compound	case	functional	remark	result
pristine surface of amorphous InGaZnO₄	N atom (bonded to 2 C and Zr) of intact adsorbed ZrCp(NMe2)3, adsorbate coverage of 0.86 per nm²	PBEsol ΔSCF on r2SCAN+rVV10 geometries	not checked against measurements; one small patch, and a learned potential made the glass; at best metastable, as a reacted form is lower	core-electron binding-energy shift, N 1s, relative to N bonded to 2 C and Zr in ZrCp(NMe2)3 gas, averaged over 3 such sites 0.47 eV
reconstruction of clean monoclinic HfO₂(001) in which S was then put in place of O at 11.4 per nm²	recoil ejection of HfS from the surface, HfS (bridging ligands included) given a 19.54 eV kick normal to and out of the surface, 2 Hf-O, 4 Hf-S and 2 S-Hf bonds to the surface, Hf lying 1.36 Å below the top atom, 1.06 nm² lateral cell, 0 K, one MD run	r2SCAN molecular dynamics	-	restoring force on HfS at 106.32 fs 3.52 eV/Å; restoring force on HfS at 127.17 fs 3.85 eV/Å; restoring force on HfS at 151.03 fs 2.54 eV/Å; restoring force on HfS at 178.03 fs 2.01 eV/Å; restoring force on HfS at 211.03 fs 1.64 eV/Å; restoring force on HfS at 253.03 fs 0.61 eV/Å
gaseous AlO(OH)	name: hydroxooxoaluminium	G0W0@ωB97X-D3(BJ)//ωB97X-D3(BJ)	not checked against measurements	electron binding energy of occupied level 2, numbered downward from the highest with degenerate levels taken together 11.2 eV; electron binding energy of occupied level 3, numbered downward from the highest with degenerate levels taken together 13.9 eV; electron binding energy of occupied level 4, numbered downward from the highest with degenerate levels taken together 14.4 eV; electron binding energy of occupied level 5, numbered downward from the highest with degenerate levels taken together 19.3 eV; electron binding energy of occupied level 6, numbered downward from the highest with degenerate levels taken together 26.5 eV; electron binding energy of occupied level 7, numbered downward from the highest with degenerate levels taken together 32.3 eV
SiO₂(101) (α-cristobalite, 4.9 single silanols/nm²)	band of the antisymmetric Hf-Cl stretch of Cl bonded to Hf (one mode per cell) at the reacting site after the step Ta-O-H* + HfCl4 → Ta-O-HfCl3* + HCl (earlier: TaCl5 binds at O-H and loses Cl as HCl, then H2O replaces the grafted group's Cl with OH, releasing HCl (four times)), 1.6 nm² surface cell	DFT-PBEsol	the product may have lower forms	mean bond length ⟨r⟩ of the stretching bonds 2.375 Å
gaseous SiCl2(OH)2	name: dichlorodihydroxysilane	binary-encounter-Bethe (BEB) theory on G0W0 levels//ωB97X-D3(BJ)	not checked against measurements	electron-impact ionisation rate coefficient for Maxwellian electrons at kT = 2 eV 1.4e-16 m³/s; electron-impact ionisation rate coefficient for Maxwellian electrons at kT = 3 eV 1.6e-15 m³/s; electron-impact ionisation rate coefficient for Maxwellian electrons at kT = 5 eV 1.3e-14 m³/s; electron-impact ionisation rate coefficient for Maxwellian electrons at kT = 10 eV 7.8e-14 m³/s
hexagonal GaN	Moᵢ diffusion, path: the lowest for long-range travel within one plane, charge +2	DFT-PBEsol	a rival form or path lies close; the supercell may bias an open shell's anisotropy; not checked against measurements	strain derivative of the migration barrier for biaxial strain in the (001) plane (tensile positive) -8 meV/%; lowest (signed) strain coefficient of the migration energy among orientations, under uniaxial tension along [100] -32 meV/%; largest (most positive) strain coefficient of the migration energy among orientations, under uniaxial tension along [100] 21 meV/%
Pt(cyclo[CH₂CH₂CHCHCH₂CHCHCH]) on the Pt(111) surface	-	optB88-vdW//rev-vdW-DF2	the same calculation in rev-vdW-DF2 missed its lab check	formation energy referenced to solid Pt and gas-phase CH₄ and H₂ 6.71 eV
c-Si	substitutional Sn neighboring interstitial Ni (Sn_Si–Niᵢ), charge +1, spin 1/2, about Cs symmetry, nucleus: Sn with 4 Si at 2.51 to 2.66 Å and 1 Ni at 2.52 Å, part of the defect, 2.52 Å from the atom with the most spin	r2SCAN on HSE06 geometries	sensitive to the k-mesh	Voronoi atomic spin population ρ 0.077 electrons